First-principles data

With PBE+D3, we obtain for monoclinic GaBAl4N6 (Cm) (remark: doubtful: it includes the strain energy of another functional's geometry) a heat of formation of -1.13 eV atom⁻¹.
With PBE, we obtain for a neutral Al vacancy in YScAlN3 (P3m1) (24-atom cell) (remark: doubtful: the moment doesn't fit the electron count, so bands are partly filled on this k-mesh) a net spin magnetic moment per cell of 0.855 μB and a largest single-site spin moment (m_max) of 0.158 μB.
With PBEsol, we obtain for the (100) surface of Si5C3Ge2 (C2) (15.3 Å film) (remark: doubtful: the cells may differ in a second way, such as a distortion that only some of them made, so their differences needn't come from the stated change) a calculated minimum vertical band gap of 0.466 eV.
Calculations on substitutional tantalum on the niobium site in L21 AlRu2Nb (1 out of 8) with r²SCAN yield a ΔE_sub of -0.30 eV.
With r²SCAN, we obtain for a neutral hydrogen interstitial in dhcp Pd (P6_3/mmc) (36-atom host supercell, chemical potentials taken from the elemental phases) an E_f of -0.09 eV.
Calculations on Cs2SiF6 (Fm-3m) with LDA yield a heat of formation of -3.40 eV atom⁻¹. As measured, it has a formation enthalpy of -2801 kJ/mol (298 K).
Calculations on the (11-20) surface of In2Bi (P-6m2) (13.6 Å film) with PBEsol yield a specific surface energy of 0.41 J m-2.
Calculations on the (1 1 0) surface of antifluorite Li2S (slab thickness = 8.1 Å) with RPBE yield a valence band maximum below the vacuum level of 5.14 eV.
With PBEsol, we obtain for the (1 0 0) surface of orthorhombic Al5P3As2 (Imm2) (slab thickness = 3.9 Å) a specific surface energy of 0.75 J m-2.
With PBEsol, we obtain for hexagonal Cu2AgCo (P-6m2) an elastic tensor component C12 of 148.2 GPa, an elastic tensor component C13 of 98.66 GPa, an elastic tensor component C33 of 260.8 GPa, an elastic tensor component C44 of 45.96 GPa, a largest single-site spin moment (m_max) of 1.702 μB and a Poisson's ratio (Voigt–Reuss–Hill average) of 0.349.
Calculations on a neutral vacant lithium site in ferroelectric NbLiO3 (R3c) (40-atom host supercell, chemical potentials taken from the elemental phases) with PET-OMat-S+D3(BJ) (machine-learned potential) yield an E_f of 4.67 eV.
Calculations on monoclinic Al8GaInP10 (Pm) with GFN1-xTB (tight binding) yield a volume of 22.1 Å^3/atom.
Calculations on Br substituting for S (site 1 of 3) in Rb2GeS3 (C2/m) (16.7% Br) with PBEsol0 yield a calculated gap between the highest occupied and lowest unoccupied levels of 1.618 eV, a net spin magnetic moment per cell of 1 μB and a largest single-site spin moment (m_max) of 0.251 μB.
Calculations on cubic Al4Sb3As (P-43m) with PBEsol yield a bulk modulus B of 58 GPa.
Calculations on the (010) surface of SnGeSiN4 (P21/m) (7.8 Å film) with PBE (remark: doubtful: it includes the strain energy of another functional's geometry) yield a specific surface energy of 1.69 J m-2.
Calculations on a sheet of Mo2SSe2Te (P21/m) (2 layers) with PBE+D3(BJ) (remark: doubtful) yield a CBM effective mass of 0.68 m₀.
Calculations on a neutral vacant oxygen site (site 5 of 6) in orthorhombic ZrTi3O8 (Pmm2) (48-atom host supercell, chemical potentials taken from the elemental phases) with MACE-MPA-0+D3(BJ) (machine-learned potential) yield an E_f of 4.44 eV.
With PBEsol, we obtain for orthorhombic WTaCN (Pmm2) a lattice parameter along the a axis of 2.850 angstrom, a b of 2.919 angstrom and a cell length c of 10.09 angstrom.
Calculations on the (1 0 0) surface of tetragonal ThSbTe (P4/nmm) (slab thickness = 4.4 Å) with r²SCAN yield a specific surface energy of 0.63 J m-2.
With PW91, we obtain for TiN (remark: doubtful: it includes the strain energy of another functional's geometry) a heat of formation of -2.01 eV atom⁻¹. In experiments on it, the formation enthalpy is -338 kJ/mol (cubic, 298 K).
With PBEsol, we obtain for trigonal Ga2PSb (P3m1) a density of states N(E) averaged over approximately EF ± 0.4 eV of 0.087 states/eV per atom.
Calculations on cubic ZrCe3O8 (Pm-3m) with MACE-MPA-0 (machine-learned potential) yield a heat of formation of -3.56 eV atom⁻¹.
Calculations on SnSi2 (I-4m2) with AM05 yield a volume of 24.8 Å^3/atom.
Calculations on a neutral Ag interstitial in Ag3As (P63/mmc) (24-atom cell, Ag-rich) with PBE yield an E_f of 1.23 eV.